First-principles data

Compound & Symmetry & Case & Method & Remark & Isotropic ²⁵Mg hyperfine coupling a [MHz] & Axial ²⁵Mg hyperfine coupling b (A∥ = a + 2b) [MHz] \\
\hline
periclase (MgO) & - & vacant Mg site neighboring B on the Mg site (Vac$_\text{Mg}$–B$_\text{Mg}$), charge 0, spin 1/2, about Cs symmetry, nucleus: Mg with 6 O at 2.00 to 2.23 Å, 2.23 Å from the atom with the most spin & DD-PBE0 on HSE06 geometries & HSE06, which gave the structure, may spread the hole too far; the isotropic part lacks core polarization & 5.43 & -0.93 \\
β-Ga$_{2}$O$_{3}$ & No. 12 & Mg on the Ga site neighboring Al on the Ga site (Mg$_\text{Ga}$–Al$_\text{Ga}$), charge +1, spin 1, on the Ga site with 6 O at a mean 2.00 Å and the Ga site with 6 O at a mean 2.00 Å, about C1 symmetry, nucleus: Mg with 6 O at 1.96 to 2.16 Å, part of the defect, 2.14 Å from the atom with the most spin & HSE06 & the isotropic part lacks core polarization & 1.94 & 0.13 \\
4H-CSi & No. 186 & Sc on the Si site neighboring Mg on the Si site (Sc$_\text{Si}$–Mg$_\text{Si}$), 4H polytype, charge -1, spin 1, on the hexagonal site of Si and the quasi-cubic site of Si, about C1 symmetry, nucleus: Mg with 4 C at 2.06 to 2.14 Å, part of the defect, 2.09 Å from the atom with the most spin & DD-PBE0 on HSE06 geometries & the ground state is unsure; the isotropic part lacks core polarization & 5.21 & -1.50 \\
sapphire (Al$_{2}$O$_{3}$) & - & Mg on the Al site neighboring Mg on the Al site (Mg$_\text{Al}$–Mg$_\text{Al}$), charge +1, spin 3/2, about C1 symmetry, nucleus: Mg with 6 O at 1.94 to 2.18 Å, part of the defect, 1.99 Å from the atom with the most spin & HSE06 & the ground state is unsure; the isotropic part lacks core polarization & 2.09 & -0.31 \\